First-principles data

Calculations on CrRuFeAl in F-43m, No. 216 with r2SCAN meta-GGA yield a power reflection coefficient at 589 nm of 61.88 %, a refractive index at 589 nm of 4.080 and a refractive index at 193 nm of 1.315.

Calculations on ordered HgSnS1.5Te0.5 in P4mm, No. 99 with r2SCAN meta-GGA yield a power reflection coefficient at 589 nm of 42.94 %, a refractive index at 589 nm of 3.618, an extinction coefficient k at 589 nm of 2.010, a refractive index at 193 nm of 1.219 and an extinction coefficient k at 193 nm of 1.699.

Calculations on ordered In0.5Al0.5P0.25As0.75 in Cmmm, No. 65 with r2SCAN meta-GGA yield a power reflection coefficient at 589 nm of 43.65 %, a refractive index at 589 nm of 4.594, a refractive index at 193 nm of 1.333 and an extinction coefficient k at 193 nm of 2.256.

Calculations on ordered Sn0.5Si0.5C3 in Amm2, No. 38 (+1% uniaxial strain parallel to [010]) with rev-vdW-DF2 (remark: doubtful: the k-mesh, or the interpolation on it, may be too coarse) yield a power reflection coefficient at 589 nm of 19.00 %, a refractive index at 589 nm of 2.150 and an extinction coefficient k at 589 nm of 0.833.

As measured, HgO (yellow, Pnma) has a refractive index of 2.37. Calculations on mercuric oxide in P6_3mc, No. 186 with r2SCAN meta-GGA (remark: doubtful: this method may have relaxed the cell to another structure than the given one) yield a power reflection coefficient at 589 nm of 22.27 %, a refractive index at 589 nm of 2.480, an extinction coefficient k at 589 nm of 0.807, a refractive index at 193 nm of 1.911 and an extinction coefficient k at 193 nm of 0.897.

Calculations on KRuBi2O6 in R3, No. 146 with r2SCAN meta-GGA (remark: doubtful) yield a power reflection coefficient at 589 nm of 27.37 %, a refractive index at 589 nm of 2.429, an extinction coefficient k at 589 nm of 1.273, a refractive index at 193 nm of 1.888 and an extinction coefficient k at 193 nm of 1.695.

With GGA-PBEsol, we obtain for CaAg2GeO4 in I222, No. 23 a power reflection coefficient at 589 nm of 17.26 %, a refractive index at 589 nm of 2.405, an extinction coefficient k at 589 nm of 0.183, a refractive index at 193 nm of 1.857 and an extinction coefficient k at 193 nm of 0.790.

Calculations on Mg2SnO3 in P2/m with r2SCAN meta-GGA yield a power reflection coefficient at 589 nm of 21.33 %, a refractive index at 589 nm of 2.636, an extinction coefficient k at 589 nm of 0.427, a refractive index at 193 nm of 1.937 and an extinction coefficient k at 193 nm of 1.008.

With GGA-PBEsol, we obtain for ordered Hg0.5Cd0.5S0.75Te0.25 in P4mm, No. 99 a power reflection coefficient at 589 nm of 32.31 %, a refractive index at 589 nm of 3.239, an extinction coefficient k at 589 nm of 1.083, a refractive index at 193 nm of 1.565 and an extinction coefficient k at 193 nm of 1.706.

With r2SCAN meta-GGA, we obtain for Nb5Mo3 in P4/mmm, No. 123 (at p = 20 GPa) a power reflection coefficient at 589 nm of 61.00 %, a refractive index at 193 nm of 1.105 and an extinction coefficient k at 193 nm of 3.399.

Calculations on NbSn2S3Se3 in R3, No. 146 with rev-vdW-DF2 yield a power reflection coefficient at 589 nm of 32.51 %, a refractive index at 589 nm of 3.003, an extinction coefficient k at 589 nm of 1.332, a refractive index at 193 nm of 1.588 and an extinction coefficient k at 193 nm of 2.373.

Calculations on MgPtGa in I4mm, No. 107 with SCAN+rVV10 yield a power reflection coefficient at 589 nm of 46.59 %, a refractive index at 589 nm of 2.988, an extinction coefficient k at 589 nm of 2.544, a refractive index at 193 nm of 1.494 and an extinction coefficient k at 193 nm of 2.210.

With GGA-PBEsol, we obtain for FeMoF6 in R-3 (on the lattice of CuMoF6) a power reflection coefficient at 589 nm of 4.253 %, a refractive index at 589 nm of 1.467, an extinction coefficient k at 589 nm of 0.207, a refractive index at 193 nm of 1.748 and an extinction coefficient k at 193 nm of 0.651.

With rev-vdW-DF2, we obtain for SnMoSe4 in C2/m, No. 12 a power reflection coefficient at 589 nm of 32.95 %, a refractive index at 589 nm of 2.614, an extinction coefficient k at 589 nm of 1.592, a refractive index at 193 nm of 1.283 and an extinction coefficient k at 193 nm of 2.236.

As measured, unstrained ZrSi2 (Cmcm) has a refractive index of 3.544. With MVS, we obtain for C49 zirconium disilicide (+2.25% uniaxial strain parallel to [100]) a power reflection coefficient at 589 nm of 52.25 %, a refractive index at 589 nm of 4.038, an extinction coefficient k at 589 nm of 2.906, a refractive index at 193 nm of 1.926 and an extinction coefficient k at 193 nm of 2.787.

With r2SCAN meta-GGA, we obtain for NaGaTe2 in R-3m, No. 166 a power reflection coefficient at 589 nm of 37.22 %, a refractive index at 589 nm of 3.970, an extinction coefficient k at 589 nm of 0.771, a refractive index at 193 nm of 1.181 and an extinction coefficient k at 193 nm of 2.136.

Calculations on SrO4 in C2/c with OFR2 yield a power reflection coefficient at 589 nm of 74.55 %, a refractive index at 589 nm of 0.079, an extinction coefficient k at 589 nm of 0.279, a refractive index at 193 nm of 1.685 and an extinction coefficient k at 193 nm of 0.276.

With r2SCAN meta-GGA, we obtain for Ag6ZnGa in P-6m2 (at 9 GPa) a power reflection coefficient at 589 nm of 82.94 %, a refractive index at 589 nm of 0.891, an extinction coefficient k at 589 nm of 4.160 and an extinction coefficient k at 193 nm of 1.486.

Calculations on K2CuAuI6 in I4/mmm with GGA-PBEsol (remark: doubtful: two programs disagree under PBEsol) yield a power reflection coefficient at 589 nm of 15.81 %, a refractive index at 589 nm of 1.800 and an extinction coefficient k at 589 nm of 0.844.

Calculations on VAs in I41md with GGA-PBEsol yield a power reflection coefficient at 589 nm of 48.24 %, a refractive index at 589 nm of 3.437, a refractive index at 193 nm of 1.489 and an extinction coefficient k at 193 nm of 2.772.

Calculations on Ca2OsBiO6 in R-3, No. 148 (biaxial ε∥ = -3%, (0001) plane) with GGA-PBEsol yield a power reflection coefficient at 589 nm of 21.23 %, a refractive index at 589 nm of 2.573, an extinction coefficient k at 589 nm of 0.547, a refractive index at 193 nm of 1.910 and an extinction coefficient k at 193 nm of 1.234.

With r2SCAN meta-GGA, we obtain for Ba2Y2Sn2O in I4/mmm, No. 139 a power reflection coefficient at 589 nm of 39.81 %, a refractive index at 589 nm of 3.102, an extinction coefficient k at 589 nm of 1.946, a refractive index at 193 nm of 1.267 and an extinction coefficient k at 193 nm of 1.933.

With r2SCAN meta-GGA, we obtain for Hg5Al2 in I4/mmm (at 2.5 GPa) a power reflection coefficient at 589 nm of 86.95 %, a refractive index at 589 nm of 1.418, an extinction coefficient k at 589 nm of 6.134, a refractive index at 193 nm of 0.301 and an extinction coefficient k at 193 nm of 1.451.

Calculations on GaAl2B2Sb5 in R3m, No. 160 with r2SCAN meta-GGA yield a power reflection coefficient at 589 nm of 38.56 %, a refractive index at 589 nm of 4.163, an extinction coefficient k at 589 nm of 0.669, a refractive index at 193 nm of 1.012 and an extinction coefficient k at 193 nm of 2.565.

Calculations on Ir3Al in I4/mcm, No. 140 (at p = 5 GPa) with r2SCAN meta-GGA yield a power reflection coefficient at 589 nm of 58.13 %, a refractive index at 589 nm of 3.750, an extinction coefficient k at 589 nm of 3.642, a refractive index at 193 nm of 1.611 and an extinction coefficient k at 193 nm of 1.871.

Calculations on CaLaPt2Ni6B2 in P6/mmm (-2% biaxial strain in the (0001) plane) with GGA-PBEsol yield a power reflection coefficient at 589 nm of 55.70 %, a refractive index at 589 nm of 3.381, an extinction coefficient k at 589 nm of 3.367, a refractive index at 193 nm of 1.389 and an extinction coefficient k at 193 nm of 1.808.

With GGA-PBEsol, we obtain for α-WB in I41/amd (+3% uniaxial strain along [100]) a power reflection coefficient at 589 nm of 62.46 %, a refractive index at 589 nm of 3.587, an extinction coefficient k at 589 nm of 4.145, a refractive index at 193 nm of 2.176 and an extinction coefficient k at 193 nm of 2.603.

With AM05, we obtain for ditungsten carbide in P-31m, No. 162 (biaxial ε∥ = +2%, (11-20) plane) a power reflection coefficient at 589 nm of 53.60 %, a refractive index at 589 nm of 3.486, an extinction coefficient k at 589 nm of 3.151, a refractive index at 193 nm of 2.260 and an extinction coefficient k at 193 nm of 2.293.

Calculations on FePdP in P4/nmm, No. 129 with r2SCAN meta-GGA yield a power reflection coefficient at 589 nm of 45.06 %, a refractive index at 193 nm of 1.821 and an extinction coefficient k at 193 nm of 1.640.

Calculations on WSn4C5 in P3m1 with r2SCAN meta-GGA yield a power reflection coefficient at 589 nm of 28.94 %, a refractive index at 589 nm of 3.115, an extinction coefficient k at 589 nm of 0.776, a refractive index at 193 nm of 2.269 and an extinction coefficient k at 193 nm of 2.204.

With GGA-PBEsol, we obtain for K2BaPtO4 in I-4m2, No. 119 (biaxial ε∥ = -2%, (001) plane) a power reflection coefficient at 589 nm of 18.80 %, a refractive index at 589 nm of 1.438, an extinction coefficient k at 589 nm of 1.068, a refractive index at 193 nm of 2.249 and an extinction coefficient k at 193 nm of 0.998.

With GGA-PBEsol, we obtain for ScNiCr2O6 in R3, No. 146 (remark: not the ground state) a power reflection coefficient at 589 nm of 25.33 %, a refractive index at 589 nm of 2.796, an extinction coefficient k at 589 nm of 0.753, a refractive index at 193 nm of 1.958 and an extinction coefficient k at 193 nm of 1.374.